LC-ωPBE run on Si(001)/SiO2 interface, Si dangling bond (backed by three Si, a centre of the Pb family) near the interface, 0.9 Å into the Si from interface 1, total charge 0, reaction: Si• + H2 → Si-H + H (remark: one path at one site in one model; the released atom ends up bonded, not free; the products have a lower arrangement; the same calculation in HSE06 missed its lab check) finished: formation energy of the final state from the neutral dangling bond and gas-phase H2 = 0.19 eV
LC-ωPBE run on C adatom on the hollow site with a dangling bond and three Si back-bonds, near the SiO2 interface on polar 4H-SiC faces (model 3), 0.5 Å into the amorphous SiO2 from interface 1, the Si face, (0001), of 4H-SiC against SiO2, total charge 0, reaction: C• + H2 → C-H + H (remark: one path at one site in one model; the products have a lower arrangement; the same calculation in HSE06 missed its lab check) finished: formation energy of the final state from the neutral dangling bond and gas-phase H2 = 0.00 eV